Computed values

* CuPS3 [P1, triclinic]: PBEsol ΔE relative to the C2/m ordered structure (57% unlike pairs) 81.36 meV atom⁻¹